Computed values

Crystal; Case; Theory; Remark; Height of the crossing point above the initial-state minimum in the configuration coordinate diagram, electron capture at q = 0 [eV]
baddeleyite-type HfO₂; Mo interstitial (Moᵢ), M_tot = 0 μ_B at q = 0, M_tot = 1 μ_B at q = -1, metastable state at q = 0; HISS; "a lower electronic state was found; the carrier changes its orbital on the way; from an extrapolated curve; such barriers missed their lab check, and real ones can be far lower"; 0.05